Task: estimate the r²SCAN result for a Ga atom (bonded to 5 O; 3.73 Å from the defect) at an O vacancy holding one H (charge +1; as H on metal; the missing O was bonded to 3 Ga; nearest metals Ga at 1.7 Å, Ga at 1.9 Å, Ga at 2.3 Å, Ga at 3.0 Å and Ga at 3.7 Å) in amorphous Ga2O3 (remark: not checked against measurements; a learned potential made the glass; without the cell's charged background, about 0.2 eV higher per unit of positive charge; with the core hole its sign may differ).
Answer: Ga 1s BE shift (initial state only) vs. mean Ga BE of the defect-free film -0.02 eV and initial-state Ga 1s core-level shift (CLS) from the same atom's binding energy in the pristine structure 0.08 eV

Q: What does r²SCAN give for a Ga atom (bonded to 4 O; 2.86 Å from the defect) at interstitial H (charge -1; as a hydroxyl; nearest metals Zn at 2.4 Å, In at 2.6 Å, In at 2.7 Å, Ga at 2.9 Å and Zn at 2.9 Å) in amorphous In-Ga-Zn oxide (In:Ga:Zn = 1:1:2) (remark: not checked against measurements; a learned potential made the glass; it may ionize in a larger cell; metals trap two of the electrons, and in HSE06 such forms are almost never as stable as charge +1; includes a lasting rearrangement of the glass; without the cell's charged background, about 0.2 eV higher per unit of positive charge; with the core hole its sign may differ)?
A: The Ga 1s BE shift (initial state only) vs. mean Ga BE of the defect-free film is 0.22 eV and the initial-state Ga 1s core-level shift (CLS) from the same atom's binding energy in the pristine structure is 0.30 eV.

Q: What does r²SCAN give for a Ga atom (neighbours O at 1.84, 1.85 and 1.99 Å; H at 1.56 Å; nearest metal Ga at 2.99 Å; 1.56 Å from the defect) at an O vacancy holding two H (charge 0; as two H on metals; the missing O was bonded to 2 Ga and 1 Zn; nearest metals Ga at 1.8 Å, Ga at 2.4 Å, Zn at 2.6 Å, Ga at 3.0 Å and Ga at 3.6 Å) in amorphous In-Ga-Zn oxide (In:Ga:Zn = 1:4:1) (remark: not checked against measurements; a learned potential made the glass; includes a lasting rearrangement of the glass; with the core hole its sign may differ)?
A: The Ga 1s BE shift (initial state only) vs. mean Ga BE of the defect-free film is -0.18 eV and the initial-state Ga 1s core-level shift (CLS) from the same atom's binding energy in the pristine structure is -0.32 eV.

Q: What does r²SCAN give for a Ga atom (bonded to 4 O; 3.72 Å from the defect) at an O vacancy holding one H (charge +1; as H on metal; the missing O was bonded to 2 Ga and 1 Zn; nearest metals Ga at 1.8 Å, Zn at 2.1 Å, Ga at 2.7 Å, Ga at 3.6 Å and Ga at 3.6 Å) in gallium zinc oxide (amorphous, 2 Ga per 1 Zn) (remark: not checked against measurements; a learned potential made the glass; without the cell's charged background, about 0.2 eV higher per unit of positive charge; with the core hole its sign may differ)?
A: The Ga 1s BE shift (initial state only) vs. mean Ga BE of the defect-free film is 0.17 eV and the initial-state Ga 1s core-level shift (CLS) from the same atom's binding energy in the pristine structure is 0.54 eV.

Q: What does r²SCAN give for a Ga atom (bonded to 4 O; 3.90 Å from the defect) at an O vacancy (charge 0; the missing O was bonded to 2 Ga and 1 Zn; nearest metals Ga at 0.9 Å, Ga at 2.0 Å, Zn at 2.2 Å, Zn at 2.9 Å and Ga at 3.2 Å) in amorphous mixed oxide of indium, gallium and zinc in the atomic proportions 2:3:1 (remark: not checked against measurements; a learned potential made the glass; includes a lasting rearrangement of the glass; with the core hole its sign may differ)?
A: The Ga 1s BE shift (initial state only) vs. mean Ga BE of the defect-free film is 0.10 eV and the initial-state Ga 1s core-level shift (CLS) from the same atom's binding energy in the pristine structure is 0.14 eV.

Q: What does r²SCAN give for a Ga atom (bonded to 5 O; 3.08 Å from the defect) at interstitial H (charge -1; as H on metal; nearest metals Ga at 1.6 Å, Ga at 2.6 Å, Ga at 2.7 Å, Ga at 2.8 Å and Zn at 2.9 Å) in gallium zinc oxide (amorphous, 5 Ga per 1 Zn) (remark: not checked against measurements; a learned potential made the glass; usually not the lowest form at this charge; without the cell's charged background, about 0.2 eV higher per unit of positive charge; with the core hole its sign may differ)?
A: The Ga 1s BE shift (initial state only) vs. mean Ga BE of the defect-free film is -0.07 eV and the initial-state Ga 1s core-level shift (CLS) from the same atom's binding energy in the pristine structure is -0.07 eV.

Q: What does r²SCAN give for a Ga atom (bonded to 4 O; 3.49 Å from the defect) at interstitial H (charge -1; as a hydroxyl; nearest metals Ga at 2.4 Å, In at 2.6 Å, Ga at 2.6 Å, Ga at 2.9 Å and In at 3.2 Å) in indium gallium oxide (amorphous, 1 In per 5 Ga) (remark: not checked against measurements; a learned potential made the glass; metals trap two of the electrons, and in HSE06 such forms are almost never as stable as charge +1; includes a lasting rearrangement of the glass; without the cell's charged background, about 0.2 eV higher per unit of positive charge; with the core hole its sign may differ)?
A: The Ga 1s BE shift (initial state only) vs. mean Ga BE of the defect-free film is 0.13 eV and the initial-state Ga 1s core-level shift (CLS) from the same atom's binding energy in the pristine structure is -0.02 eV.

Q: What does r²SCAN give for a Ga atom (bonded to 5 O; 3.53 Å from the defect) at an O vacancy holding one H (charge -1; as H on metal; the missing O was bonded to 2 In and 1 Ga; nearest metals Ga at 1.8 Å, In at 2.0 Å, In at 2.4 Å, In at 3.4 Å and In at 3.5 Å) in indium gallium oxide (amorphous, 2 In per 1 Ga) (remark: not checked against measurements; a learned potential made the glass; it may ionize in a larger cell; metals trap two of the electrons, and in HSE06 such forms are almost never as stable as charge +1; includes a lasting rearrangement of the glass; without the cell's charged background, about 0.2 eV higher per unit of positive charge; with the core hole its sign may differ)?
A: The Ga 1s BE shift (initial state only) vs. mean Ga BE of the defect-free film is 0.12 eV and the initial-state Ga 1s core-level shift (CLS) from the same atom's binding energy in the pristine structure is 0.08 eV.